1. ZnMg3Se3Te (space group Pmm2, No. 25): r²SCAN (remark: doubtful) hole mass (harmonic mean over directions) 0.730 m_e
2. (001) CdRb2F4 surface (space group I4/mmm, No. 139), thickness t = 13.8 Å: r²SCAN electron affinity 1.34 eV
3. CaPdGe (space group P21/c), (010) surface, 5.7 Å film: HSE06 (remark: doubtful: it includes the strain energy of another functional's geometry) surface energy 1.09 J/m²
4. CuPt4Ca2Si3 (space group P-4m2, No. 115), neutral Cu antisite on the Si site (CuSi) (4-fold site), simulation box of 30 atoms: HSE06 density of states within about 0.4 eV of the Fermi level 0.379 states/eV per atom